Within CCSD(T)//ωB97X-D3(BJ), electron-impact dissociative attachment of HfF2(OH)2 gas forming HfF(OH)2 and F⁻ (remark: not checked against measurements) is found to have a thermochemical threshold energy at 0 K of 3.60 eV.

Within r²SCAN-D4//ωB97X-D3(BJ), electron-impact dissociative attachment of SeHF gas forming SeH and F⁻ (remark: not checked against measurements) is found to have a thermochemical threshold energy at 0 K of -0.03 eV.

the gas-phase dissociative electron attachment e⁻ + MoCl2(OMe) → MoCl(OMe)⁻ + Cl was studied in r²SCAN-D4//ωB97X-D3(BJ) (remark: not checked against measurements), where its thermochemical threshold energy at 0 K equals 2.88 eV.

the TaH2⁻ + O dissociation channel of electron attachment to an isolated Ta(O)H2 molecule was studied in B2GP-PLYP-D3(BJ)//ωB97X-D3(BJ) (remark: not checked against measurements; a ground state's spin is unsure; spin-contaminated), where its thermochemical threshold energy at 0 K equals 7.90 eV.